Calculated properties

r2SCAN predicts that neodymium orthoarsenate (NdAsO4) (space group P21/c) has an As-site V_zz of -3.74 ×10²¹ V/m², an EFG asymmetry parameter η at the As site of 0.50, an As quadrupolar coupling magnitude of 28.1 MHz and a highest nuclear quadrupole resonance frequency of arsenic of 14.6 MHz.

r2SCAN predicts that Zr5GaSi3 (space group P63/mcm) has a Ga-site V_zz of 3.41 ×10²¹ V/m², an EFG asymmetry parameter η at the Ga site of 0.00, a Ga quadrupolar coupling magnitude of 14.1 MHz, a highest nuclear quadrupole resonance frequency of gallium of 7.06 MHz, a Si-site V_zz of -2.00 ×10²¹ V/m² and an EFG asymmetry parameter η at the Si site of 0.90.

r2SCAN gives Au5 Mn2 Pd5 (space group C2/m) a Mn-site V_zz of -0.51 ×10²¹ V/m², an EFG asymmetry parameter η at the Mn site of 0.46, a Mn quadrupolar coupling magnitude of 4.09 MHz and a highest nuclear quadrupole resonance frequency of manganese of 1.18 MHz.

r2SCAN gives Ni3 Pd1 Pt12 (space group P4/mmm) a Pd-site V_zz of -2.71 ×10²¹ V/m², an EFG asymmetry parameter η at the Pd site of 0.00, a Pd quadrupolar coupling magnitude of 43.2 MHz and a highest nuclear quadrupole resonance frequency of palladium of 13.0 MHz.

r2SCAN predicts that Au4 Ca3 Ge2 (space group C2/m) has a Ge-site V_zz of 11.6 ×10²¹ V/m², an EFG asymmetry parameter η at the Ge site of 0.24, a Ge quadrupolar coupling magnitude of 54.9 MHz and a highest nuclear quadrupole resonance frequency of germanium of 9.11 MHz.

r2SCAN+U gives Ca2Fe3Sb(PO4)6 (space group R3) a Sb-site V_zz of -0.25 ×10²¹ V/m², an EFG asymmetry parameter η at the Sb site of 0.00, a Sb quadrupolar coupling magnitude of 3.33 MHz and a highest nuclear quadrupole resonance frequency of antimony of 0.999 MHz.

r2SCAN gives Ag3Bi3GeS8 (space group R-3m) a Ge-site V_zz of -0.72 ×10²¹ V/m², an EFG asymmetry parameter η at the Ge site of 0.00, a Ge quadrupolar coupling magnitude of 3.40 MHz and a highest nuclear quadrupole resonance frequency of germanium of 0.567 MHz.

r2SCAN gives BaRuF6 (space group R-3m) a Ba-site V_zz of 4.69 ×10²¹ V/m², an EFG asymmetry parameter η at the Ba site of 0.72, a Ba quadrupolar coupling magnitude of 26.8 MHz, a highest nuclear quadrupole resonance frequency of barium of 14.5 MHz, a Ru-site V_zz of 24.7 ×10²¹ V/m² and an EFG asymmetry parameter η at the Ru site of 0.46.